Calculated properties

At the r2SCAN level, a (001)-oriented surface of PrRh2P2 [P4/nmm, No. 129] (top layer a half-occupied layer of P, then 2 Rh) shows an electron work function of 4.8 eV.
According to r2SCAN, a (001)-oriented surface of DyNiSb2 [P4/nmm, No. 129] (top layer 2 Sb, then Dy) has an electron work function of 5.2 eV.
According to r2SCAN, a (101)-oriented surface of NbIr [Pmma, No. 51] (top layer Ir, then Nb) has an electron work function of 4.6 eV.
According to r2SCAN, a (111)-oriented surface of cubic Laves phase GdMg2 (top layer a half-occupied layer of Gd, then 3 Mg) has an electron work function of 3.0 eV.
According to r2SCAN, a (0001)-oriented surface of V4GaAlN2 [P-6m2, No. 187] (top layer Ga, then V) has an electron work function of 4.6 eV.
At the r2SCAN level, a (210)-oriented surface of Zr4CN3 [Pm-3m, No. 221] (top layer Zr2N2, then Zr2CN) shows an electron work function of 2.3 eV.
According to r2SCAN, a (10-11)-oriented surface of CaLa5In3 [P-62m, No. 189] (top layer a half-occupied layer of LaIn, then La and La) has an electron work function of 3.0 eV.
At the r2SCAN level, a (001)-oriented surface of beta1-NiZn [P4/mmm, No. 123] (top layer Ni, then Zn) shows an electron work function of 4.8 eV.
At the r2SCAN level, a (101)-oriented surface of Nd2CuO4-type La2PdO4 (top layer a half-occupied layer of PdO, then O) shows an electron work function of 4.8 eV.
At the r2SCAN level, a (100)-oriented surface of Ti4Ge3Si [P21/m, No. 11] (top layer Ti2GeSi, then 2 Ge) shows an electron work function of 4.1 eV.
At the r2SCAN level, the (0001) surface of NaSnS2 [R-3m] (ending in half a plane of Na over S) shows an electron work function of 1.4 eV.
At the r2SCAN+rVV10 level, a (010)-oriented surface of Sc5AsTe5 [C2/m, No. 12] (top layer Sc5AsTe5, then Sc5AsTe5) shows an electron work function of 3.8 eV.